First-principles data

Task: estimate the HSE06 result for WI4Cl2 (P-1).
Answer: calculated least direct gap 0.41 eV

Q: What does HSE06 give for HgSrS2 (C2/m)?
A: The calculated least direct gap is 3.82 eV, the density is 4.28 g/cm³ and the energy above competing phases is 36 meV/atom.

Task: estimate the HSE06 result for SrCsAs (P4/nmm).
Answer: calculated least direct gap 1.87 eV

Task: estimate the HSE06 result for Ga5GeP3S (C2221).
Answer: calculated least direct gap 2.02 eV

Q: What does HSE06 give for Si2O3F2 (P213)?
A: The calculated least direct gap is 8.30 eV.

Q: What does HSE06 give for Ge4Ir6As4S9 (Cmc21)?
A: The calculated least direct gap is 2.09 eV.

Q: What does HSE06 give for WSeBr4 (I4)?
A: The calculated least direct gap is 2.22 eV.

Q: What does r²SCAN+rVV10 give for Ba2(OH)3I (P-62m)?
A: The calculated least direct gap is 3.22 eV.

Q: What does HSE06 give for MnNaP (P4/nmm)?
A: The calculated least direct gap is 2.11 eV.

Task: estimate the HSE06 result for YWN3 (R3c).
Answer: calculated least direct gap 2.60 eV and calculated band gap with spin-orbit coupling 2.34 eV

Q: What does HSE06 give for scheelite strontium tungstate?
A: The calculated least direct gap is 6.18 eV, the density is 6.26 g/cm³ and the energy above competing phases is -134 meV/atom.
In the lab, it shows a density of 6.35 g/cm³ (scheelite, calculated from X-ray cell).

Q: What does r²SCAN+rVV10 give for InPb3S3Br (P3m1)?
A: The calculated least direct gap is 0.72 eV.